With v2-sregTM, we obtain for Co3PtCu3 in Imm2 an average DOS within approximately ±0.2 eV of the Fermi level of 0.784 states/eV per atom, a spin polarization near the Fermi level of -58.22 % and a largest atomic spin magnetic moment of 1.781 μB.